According to DFT-r2SCAN, WTaSi4 (Cmmm) has a spectral bandwidth of optical hyperbolicity of 0.00 eV, a C*ab of 3, a L* of 76, an a* of -3, a yellowness (b*) of 1 and a minimum plasma frequency over polarization directions of 3.63 eV.
According to DFT-r2SCAN, MgBi2Te4 (R-3m) has a volumetric mass density of 6.70 g/cm3, a signed distance to the hull of all other phases (positive above) of 21 meV atom⁻¹ and a cohesive energy of 2.67 eV atom⁻¹.
According to r2SCAN with independent particles and HSE06's gap, at 589 nm, Ba2SbO4 (C2/m) (gap: HSE06, wavelength: 589, thickness: 500) has a refractive index n at 589 nm (below the direct band gap) of 2.44 and a birefringence Δn at 589 nm for a photon energy below the direct gap of 0.403.
At the r2SCAN+rVV10 level, TaTlO3 (Pm-3m) shows an electron effective mass for density of states calculations of 3.486 mₑ, an electron effective mass in the lightest direction of 0.48 mₑ, a m*e along the heaviest axis of 0.48 mₑ, an energy separation to the next conduction band at the CBM of 2.53 eV, a hole DOS mass of 1.343 mₑ and a mh* along the lightest direction of 0.513 mₑ.
At the DFT-r2SCAN level, ZrTe3 (P2_1/m) shows a formation energy per atom of -0.82 eV atom⁻¹.
At the anisotropic Eliashberg theory in PBEsol level, Be3CuMo2 (P6_3/mmc) shows an anisotropic Eliashberg Tc of 0.0 K.
At the DFT-r2SCAN level, Au5Sr (P6/mmm) shows an integrated solar absorptance A_sol of an optically flat surface of 33 %, a localized surface plasmon resonance quality factor −ε1/ε2 at 633 nm of 0.29, a power reflection coefficient at 633 nm of 62 %, a light transmittance τv of a layer of thickness 10 nm under daylight illumination of 41 %, a ΔR between polarizations at 633 nm of 43 points and a ratio of the second-largest to the largest principal plasma energy of 0.64.
At the r2SCAN+rVV10 level, Sn4AuCs3 (Pmmn) shows a volumetric mass density of 5.28 g/cm3, a signed distance to the hull of all other phases (positive above) of -26 meV atom⁻¹ and a cohesive energy of 2.93 eV atom⁻¹.
According to DD-r2SCANH, CaSc2S4 (Cmcm) has a bandgap difference (lowest direct − fundamental, DD-r2SCANH) of 0.50 eV.
At the DFT-r2SCAN level, SrCO3 (Ama2) shows a highest piezoelectric coupling k² for thickness-longitudinal vibration of 12.4 %, a maximum longitudinal piezoelectric coefficient d33 of 15.1 pC/N, a maximum longitudinal piezoelectric stress coefficient of 0.96 C/m², a highest longitudinal piezoelectric g constant of 154.7 mV m/N, a dh of 14.1 pC/N and a max. piezoelectric shear coefficient d_shear of 18.6 pC/N.
According to DFT-HSE06, InBaLiAs2 (Cmc2_1) has a calculated min. direct gap of 0.95 eV and a volumetric mass density of 5.11 g/cm3.
At the DFT-r2SCAN level, SnZr2C MAX phase shows a lowest plasma frequency ωp along any direction of 3.33 eV, a maximum plasma frequency over all directions of 5.40 eV, an rms Fermi velocity of 6.46 10⁵ m/s, a resistivity scaling figure of merit ρ0 × λ of 15.0 10⁻¹⁶ Ω m², a minimum ρλ over the transport axes of 12.4 10⁻¹⁶ Ω m² and a resistivity–mean free path product along the least favorable axis of 26.6 10⁻¹⁶ Ω m².